{"compound": "zircon-type ZrSiO₄", "system": "Mgᵢ defect, with the pure elements as reservoirs", "method": "HSE06 hybrid DFT", "remark": "a lower state may be missing; not checked against measurements", "formation energy with Fermi level in mid gap [eV]": -0.40, "most stable charge with Fermi level in mid gap [e]": 2, "formation energy with Fermi level at valence band top (charge +2) [eV]": -6.86, "formation energy with Fermi level at valence band top (charge +1) [eV]": -1.61, "formation energy with Fermi level at valence band top (charge 0) [eV]": 3.75}
{"compound": "rock-salt PbSe", "space_group": "Fm-3m", "system": "H on Se's site, with the pure elements as reservoirs", "method": "rev-vdW-DF2 with HSE06 band edges", "remark": "not checked against measurements", "formation energy with Fermi level in mid gap [eV]": 2.32, "most stable charge with Fermi level in mid gap [e]": 1}
{"compound": "tetragonal PbTiO3", "space_group": "P4mm", "system": "Pd on Ti's site, with the pure elements as reservoirs", "method": "HSE06 hybrid DFT", "remark": "a hybrid suits this metal reservoir poorly; not checked against measurements", "formation energy with Fermi level in mid gap [eV]": 8.85, "most stable charge with Fermi level in mid gap [e]": -2, "formation energy with Fermi level at valence band top (charge 0) [eV]": 9.92, "formation energy with Fermi level at valence band top (charge -1) [eV]": 10.81, "formation energy with Fermi level at valence band top (charge -2) [eV]": 11.96, "formation energy with Fermi level at valence band top (charge -3) [eV]": 14.03}
{"compound": "rhombohedral BaTiO₃", "space_group": "#160", "system": "Ta_{Ti} defect, with the pure elements as reservoirs", "method": "r2SCAN with HSE06 band edges", "remark": "not checked against measurements", "formation energy with Fermi level in mid gap [eV]": -0.78, "most stable charge with Fermi level in mid gap [e]": 1}
{"compound": "Ga₇AlAs₈", "space_group": "#216", "system": "Ta_{Ga} defect, an ordered alloy, on the 4a site with 4 As neighbours at a mean 2.46 Å, with the pure elements as reservoirs", "method": "HSE06 hybrid DFT", "remark": "a hybrid suits this metal reservoir poorly; not checked against measurements", "formation energy with Fermi level in mid gap [eV]": 2.38, "most stable charge with Fermi level in mid gap [e]": 0.00, "formation energy with Fermi level at valence band top (charge +2) [eV]": 1.58, "formation energy with Fermi level at valence band top (charge +1) [eV]": 1.75, "formation energy with Fermi level at valence band top (charge 0) [eV]": 2.38}
{"compound": "Al₄Sb₃As", "space_group": "#215", "system": "H_{Sb} defect, an ordered alloy, with the pure elements as reservoirs", "method": "HSE06 hybrid DFT", "remark": "not checked against measurements", "formation energy with Fermi level in mid gap [eV]": 2.87, "most stable charge with Fermi level in mid gap [e]": 0.00, "formation energy with Fermi level at valence band top (charge +2) [eV]": 2.19, "formation energy with Fermi level at valence band top (charge 0) [eV]": 2.87, "formation energy with Fermi level at valence band top (charge -2) [eV]": 5.31}
{"compound": "InAl3P4", "space_group": "P-43m", "system": "Ge on Al's site, an ordered alloy, with the pure elements as reservoirs", "method": "r2SCAN with HSE06 band edges", "remark": "not checked against measurements", "formation energy with Fermi level in mid gap [eV]": 1.58, "most stable charge with Fermi level in mid gap [e]": 1}
{"compound": "C-type Sc₂O₃", "system": "Arᵢ defect, with the pure elements as reservoirs", "method": "r2SCAN with HSE06 band edges", "remark": "a lower state may be missing; not checked against measurements", "formation energy with Fermi level in mid gap [eV]": 5.69, "most stable charge with Fermi level in mid gap [e]": 0.00}
{"compound": "zinc-blende CdTe", "system": "Na_{Cd} defect, with the pure elements as reservoirs", "method": "rev-vdW-DF2 with HSE06 band edges", "remark": "not checked against measurements", "formation energy with Fermi level in mid gap [eV]": 0.00, "most stable charge with Fermi level in mid gap [e]": -1}
{"compound": "ZnTe", "space_group": "F-43m", "system": "Ca on Zn's site, with the pure elements as reservoirs", "method": "r2SCAN+rVV10 with HSE06 band edges", "remark": "not checked against measurements", "formation energy with Fermi level in mid gap [eV]": -1.32, "most stable charge with Fermi level in mid gap [e]": 0.00}
{"compound": "Ge₄Se₃S", "space_group": "#2", "system": "Mgᵢ defect, an ordered alloy, with the pure elements as reservoirs", "method": "r2SCAN+rVV10 with HSE06 band edges", "remark": "a lower state may be missing; not checked against measurements", "formation energy with Fermi level in mid gap [eV]": 0.01, "most stable charge with Fermi level in mid gap [e]": 2}
{"compound": "stibnite Sb₂S₃", "system": "Ba_{Sb} defect, on the 4c site with 6 S neighbours at a mean 2.84 Å, with the pure elements as reservoirs", "method": "HSE06 hybrid DFT", "remark": "not checked against measurements", "formation energy with Fermi level in mid gap [eV]": -3.93, "most stable charge with Fermi level in mid gap [e]": -1, "formation energy with Fermi level at valence band top (charge +1) [eV]": -3.99, "formation energy with Fermi level at valence band top (charge -1) [eV]": -3.02}
{"compound": "Al₇BN₈", "space_group": "#8", "system": "Pt_{Al} defect, an ordered alloy, on the 4b site with 4 N neighbours at a mean 1.90 Å, with the pure elements as reservoirs", "method": "rev-vdW-DF2 with HSE06 band edges", "remark": "not checked against measurements", "formation energy with Fermi level in mid gap [eV]": 6.50, "most stable charge with Fermi level in mid gap [e]": 0.00}
{"compound": "orthorhombic SrBi₂Ta₂O₉", "space_group": "#36", "system": "Ru_{Bi} defect, with the pure elements as reservoirs", "method": "rev-vdW-DF2 with HSE06 band edges", "remark": "not checked against measurements", "formation energy with Fermi level in mid gap [eV]": 2.78, "most stable charge with Fermi level in mid gap [e]": 2}
{"compound": "ceria (CeO2)", "space_group": "No. 225", "system": "manganese incorporated on the cerium sublattice, with the pure elements as reservoirs", "method": "r2SCAN with HSE06 band edges", "remark": "not checked against measurements", "formation energy with Fermi level in mid gap [eV]": 7.58, "most stable charge with Fermi level in mid gap [e]": -1}
{"compound": "As2Se3", "space_group": "C2/m", "system": "B on Se's site, on the 4i site with 3 As neighbours at a mean 2.64 Å, with the pure elements as reservoirs", "method": "r2SCAN+rVV10 with HSE06 band edges", "remark": "a lower state may be missing; not checked against measurements", "formation energy with Fermi level in mid gap [eV]": 1.71, "most stable charge with Fermi level in mid gap [e]": 1}